Simulation summary

## tetragonal rubidium hexaiodotellurate
r2SCAN+rVV10 results
calculated EP at the smallest direct gap: 1.30 eV

## NH4Cl [P-43m]
r²SCAN results
calculated direct band gap: 5.72 eV

## MoNbN [P4/nmm, No. 129]
optB86b-vdW results
volume: 12.4 Å3/atom

## Pd4LaCa3N4 [P4/mmm, No. 123]
r2SCAN+rVV10, from the Fermi surface results
directionally averaged Drude plasma energy: 3.87 eV